DFT results

Formula, Symmetry, Theory, Result
MoK2Cl2F4, C2/m, r2SCAN+U shifted to the HSE06 gap, RI at 589 nm (vibration direction 22° from a) 1.51; b-axis refractive index at 589 nm 1.51; index of refraction at 589 nm for light polarized 42° from the c-axis 1.63
InGeTaO6, P-31c, DFT-r2SCAN, average Bader charge of In 2.07 e; average Bader charge of Ge 2.55 e; average Bader charge of Ta 3.03 e; average Bader charge of O -1.28 e